SOGGA run on ordered NaBr₀.₂₅Cl₀.₇₅ in Pm3̄m finished: energy of mixing ΔE_mix (reference states: NaBr and NaCl, both in space group Fm3̄m) = 9.348 meV per atom